Computed values

formula  symmetry  case  theory  remark  result
antipolar Pbca phase of ZrO$_{2}$ with Ca substituted on 3.12% of the cation sites and 1.56% of the O sites vacant for charge compensation  -  Zr$_{31}$CaO$_{63}$ SQS supercell, one configuration, matched to the polar phase's (111) plane at -3% biaxial strain, own lowest-energy orientation  r²SCAN+rVV10  -  ECN(Ca) 5.8; average length of bonds to Ca 2.276 Å; ECN(Zr) 6.7; average length of bonds to Zr 2.125 Å; ECN(O) 3.4; average length of bonds to O 2.126 Å
W$_{2}$CoB$_{2}$  Immm  (001)-oriented single crystal, current direction [100], completely diffuse boundary scattering at the surfaces  r²SCAN + a Boltzmann size-effect model  not checked against measurements; its bulk resistivity comes from a calculation that missed its lab check  resistivity at 295 K for a film thickness of 5 nm 25.8 μΩ-cm; resistivity at 295 K for a film thickness of 10 nm 22.0 μΩ-cm; resistivity at 295 K for a film thickness of 20 nm 19.9 μΩ-cm
B2 RuGa  Pm-3m  r2SCAN structure  LAK + Boltzmann transport with a constant mean free path  not checked against measurements  Δρ$_{⊥}$/ρ$_{0}$ (orbital, averaged over three axes, Bλ = 100 T·nm) 0.35 %; Δρ$_{⊥}$/ρ$_{0}$ (orbital, averaged over three axes, Bλ = 1000 T·nm) 12 %; orbital LMR at B × MFP = 100 T nm (mean of three axes) 0.12 %; orbital LMR at B × MFP = 1000 T nm (mean of three axes) 2.1 %
Al2Ti  Cmmm  with the a axis shorter than b  r²SCAN + defect scattering theory  not checked against measurements  ρ$_{0}$ per at.% excess Al (dilute limit, Al_Ti antisites) 38.4 μΩ-cm
rutile-type TiO$_{2}$ with 2 Zr substituted for Ti per 8 formula units  -  stress-free P1 structure, single quasirandom configuration, undistorted rutile axes chosen so that a ≤ b  LDA  not checked against measurements; undoped rutile TiO2 comes out much too soft; includes local shifts around the defects  average Ti polar off-centering along a 0.021 Å; average polar shift of Ti in the b direction 0.044 Å; mean polar off-centring of titanium along the c axis 0.006 Å
bare Ru(0001)  -  reaction Mo(cht)(CO)3 → Mo(cht)(CO)2* + CO* (Mo(cht)(CO)3 = tricarbonyl(cycloheptatriene)molybdenum), 1.01 nm² cell  RPBE//r²SCAN+rVV10  r2SCAN+rVV10 missed its lab check on barriers; a higher saddle may lie on the way; a lower path may exist  E$_{TS}$ − E(separated reactants) -0.85 eV
bare Si(100), with buckled dimers (p(2×2))  -  band of the rock of CH3 bonded to N (mixed with the antisymmetric deformation of CH3 bonded to N; the highest in wavenumber of 3 such; one mode per cell) at the reacting site after the step SiMe3(NMe2) → SiMe3* + NMe2*, 1.2 nm² cell  PBEsol  the product may have lower forms  ω$_{harm}$ 1245 1/cm
5-cation-layer rutile (P42/mnm) GeO$_{2}$(100) slab in vacuum  -  clean surface  HSE06 on r²SCAN+rVV10 geometries  this method missed its lab check; the k-mesh can miss a band edge  ionization energy from the bulk VBM averaged over both surfaces 9.58 eV
Ru$_{2}$Si  Pnma  Ru excess of 0.2 at.%  RPBE + transition-state theory with r²SCAN vibrations  the same calculation in r2SCAN missed its lab check on diffusion in compounds; a lower path may exist  Arrhenius activation energy of the c-axis mass-transport diffusion coefficient of complete formula units (not a tracer coefficient) at 300 °C 4.23 eV; common logarithm of the c-axis net-transport diffusivity (not the tracer value) of whole formula units in cm²/s at 100 °C -54.4; common logarithm of the c-axis net-transport diffusivity (not the tracer value) of whole formula units in cm²/s at 300 °C -34.8; common logarithm of the c-axis net-transport diffusivity (not the tracer value) of whole formula units in cm²/s at 400 °C -29.3
Hf$_{2}$Si  I4/mcm  Si–vacancy pair on the Hf sublattice  RPBE  the same calculation in r2SCAN missed its lab check on diffusion in compounds; a lower path may exist  migration barrier in the basal plane 2.47 eV; activation energy for diffusion in the basal plane (formation + migration), stoichiometric crystal at 300 °C 7.83 eV
MgCp2 adsorbed on bare monoclinic HfO2(-111)  -  0.76 intact molecules per nm²  rev-vdW-DF2//r²SCAN+rVV10  not checked against measurements; partly dissociated, with a bond stretched by over 18%  E$_{ads}$ (negative for stable adsorption) -1.90 eV
gas-phase reaction Cu(acnac) → Cu + acnac  -  acnac: 4-methylamino-3-penten-2-onato  PBE0-D3(BJ)  -  Cu-N bond length to the leaving ligand in the reactant 1.849 Å; Cu-O bond length to the leaving ligand in the reactant 1.866 Å; sum of Wiberg-Mayer bond orders to the leaving ligand 0.69; total Bader charge of the departing ligand in the reactant complex -0.63 e; bond snapping energy (electronic, unrelaxed fragments) 386 kJ/mol